DFT results

pristine Ru(0001), reaction C3H8ClSi* → CH2* + C2H6ClSi* at a full inhibitor layer of chlorotrimethylsilane (bound by SiMe3Cl → SiC3H8Cl* + ½ H2; 2.5 per nm²), A = 1.57 nm² per cell / transition-state theory on optB88-vdW//r2SCAN+rVV10 (remark: r2SCAN+rVV10 missed its lab check on layers' densities and losses; some of the layer's molecules broke further as it was packed; with estimated vibrations) / Arrhenius activation energy of the forward reaction (250 °C): 0.05 eV / log10 of the rate constant of the forward reaction in s⁻¹ (250 °C): 11.9 / log10 of the forward rate per site in s⁻¹, ignoring the reverse reaction (250 °C): 11.8
pristine TiN(100), reaction C2H5O* → C2H5* + O* at a full inhibitor layer of ethanol (bound by EtOH → C2H5O* + ½ H2; 6.7 per nm²), A = 1.78 nm² per cell / transition-state theory on rev-vdW-DF2//r2SCAN+rVV10 (remark: r2SCAN+rVV10 missed its lab check on layers' densities and losses; with estimated vibrations) / Arrhenius activation energy of the forward reaction (250 °C): 1.94 eV / log10 of the rate constant of the forward reaction in s⁻¹ (250 °C): -4.8 / log10 of the forward rate per site in s⁻¹, ignoring the reverse reaction (250 °C): -4.8
pristine Co(0001), reaction C6H17N2Si* → CH2* + C5H15N2Si* at a full inhibitor layer of bis(dimethylamino)dimethylsilane (bound by SiMe2(NMe2)2 → SiC6H17N2* + ½ H2; 0.7 per nm²), A = 1.47 nm² per cell / transition-state theory on rev-vdW-DF2//r2SCAN+rVV10 (remark: r2SCAN+rVV10 missed its lab check on layers' densities and losses; with estimated vibrations) / Arrhenius activation energy of the forward reaction (250 °C): 0.11 eV / log10 of the rate constant of the forward reaction in s⁻¹ (250 °C): 11.9 / log10 of the forward rate per site in s⁻¹, ignoring the reverse reaction (250 °C): 11.8
pristine W(110), reaction C6H13F3NSi* → C3H4F3* + C3H9NSi* at a full inhibitor layer of (dimethylamino)dimethyl(3,3,3-trifluoropropyl)silane (bound by SiMe2(C2H4CF3)(NMe2) → SiC6H13NF3* + CH3*; 1.3 per nm²), A = 1.48 nm² per cell / transition-state theory on rev-vdW-DF2//r2SCAN+rVV10 (remark: r2SCAN+rVV10 missed its lab check on layers' densities and losses; with estimated vibrations) / Arrhenius activation energy of the forward reaction (250 °C): 0.67 eV / log10 of the rate constant of the forward reaction in s⁻¹ (250 °C): 6.8 / log10 of the forward rate per site in s⁻¹, ignoring the reverse reaction (250 °C): 6.8
amorphous HfO2 with 6.7 OH/nm², reaction C2H5S2* + H* → ethanedithiol at a full inhibitor layer of 1,2-ethanedithiol (bound by ethanedithiol + OH* → C2H5S2* + H2O; 3.3 per nm²), A = 1.19 nm² per cell / transition-state theory on HSE06-D3(BJ)//r2SCAN+rVV10 (remark: r2SCAN+rVV10 missed its lab check on layers' densities and losses; one patch of a glass that a learned potential made) / Arrhenius activation energy of the forward reaction (250 °C): 0.82 eV / log10 of the rate constant of the forward reaction in s⁻¹ (250 °C): 5.8 / log10 of the reverse rate constant in s⁻¹ (250 °C): 11.4 / Arrhenius activation energy of desorption of the gaseous product (250 °C): 1.25 eV / log10 of the rate constant of desorption of the gaseous product in s⁻¹ (250 °C): 5.1
pristine Rh(111), reaction C4H9S* → C4H8 + SH* at a full inhibitor layer of butanethiol (bound by BuSH → C4H9S* + ½ H2; 7.0 per nm²), A = 0.99 nm² per cell / transition-state theory on r2SCAN+rVV10 (remark: this method missed its lab check on layers' densities and losses; a higher saddle may lie on the way; a lower path may exist; r2SCAN+rVV10's magnetism here may be an artefact; with estimated vibrations) / Arrhenius activation energy of the forward reaction (250 °C): 2.29 eV / log10 of the prefactor of the forward reaction in s⁻¹ (250 °C): 12.8 / log10 of the rate constant of the forward reaction in s⁻¹ (250 °C): -9.3 / log10 of the reverse rate constant in s⁻¹ (250 °C): -1.7
pristine Mo(110), reaction C2H5* → C2H4 + H* at a full inhibitor layer of iodoethane (bound by EtI → C2H5* + I*; 2.6 per nm²), A = 1.54 nm² per cell / transition-state theory on r2SCAN+rVV10 (remark: this method missed its lab check on layers' densities and losses) / Arrhenius activation energy of the forward reaction (250 °C): 0.22 eV / log10 of the prefactor of the forward reaction in s⁻¹ (250 °C): 13.2 / log10 of the rate constant of the forward reaction in s⁻¹ (250 °C): 11.1 / log10 of the reverse rate constant in s⁻¹ (250 °C): 10.4 / Arrhenius activation energy of desorption of the gaseous product (250 °C): 1.19 eV / log10 of the prefactor of desorption of the gaseous product in s⁻¹ (250 °C): 17.3
amorphous Al2O3 with 7.2 OH/nm², reaction C6H12BO3* + H* → C6H13BO3 at a full inhibitor layer of pinacolborane (bound by HBpin + H* → BC6H12O2* + H2; 2.7 per nm²), A = 1.11 nm² per cell / transition-state theory on r2SCAN+rVV10 (remark: this method missed its lab check on layers' densities and losses; one patch of a glass that a learned potential made; the slab has a lower form) / Arrhenius activation energy of the forward reaction (250 °C): 0.61 eV / log10 of the prefactor of the forward reaction in s⁻¹ (250 °C): 13.1 / log10 of the rate constant of the forward reaction in s⁻¹ (250 °C): 7.2 / log10 of the reverse rate constant in s⁻¹ (250 °C): 12.2 / Arrhenius activation energy of desorption of the gaseous product (250 °C): 0.82 eV / log10 of the prefactor of desorption of the gaseous product in s⁻¹ (250 °C): 18.1
pristine Cu(100), reaction C4H9S* → C4H8 + SH* at a full inhibitor layer of butanethiol (bound by BuSH → C4H9S* + ½ H2; 5.9 per nm²), A = 1.01 nm² per cell / transition-state theory on optB88-vdW//r2SCAN+rVV10 (remark: r2SCAN+rVV10 missed its lab check on layers' densities and losses; with estimated vibrations) / Arrhenius activation energy of the forward reaction (250 °C): 1.49 eV / log10 of the rate constant of the forward reaction in s⁻¹ (250 °C): -0.8 / log10 of the reverse rate constant in s⁻¹ (250 °C): 8.3